Calculated properties

Compound  Symmetry  Theory  Transverse speed of sound in a polycrystal [km/s]  Elastic Debye temperature [K]
F₆MoSr  No. 148  DFT-PBEsol  2.429  295.7
Cu₂V  No. 71  DFT-PBEsol  2.521  371.5
CdGeNa₂Se₂Te₂  No. 5  DFT-PBEsol  1.496  165.2
CdMg2Zn2S2Te3  Cm  DFT-PBEsol  1.980  220.7
Ag2Pd2Ni  P2/m  SevenNet-0 (machine-learned potential)  1.770  238.5
Ba₃CaSe₄  No. 221  PET-OMAD-S (machine-learned potential)  2.176  224.1
Bi₂Ir₂SSe  No. 4  PET-MAD-S 1.6 (machine-learned potential)  2.509  302.7
Cd2Zn4Se4STe  P1  DFT-PBEsol  2.033  233.8
As₃Fe₄PTe₄  No. 1  MACE-MPA-0 (machine-learned potential)  3.065  384.6
Al₂CoNi₅  No. 139  PET-OMat-S (machine-learned potential)  3.218  478.1
LaO₈ScV₂  No. 119  DFT-PBEsol  3.122  441.3
CdSe₂Te₂Zn₃  No. 25  MACE-MPA-0 (machine-learned potential)  1.927  210.8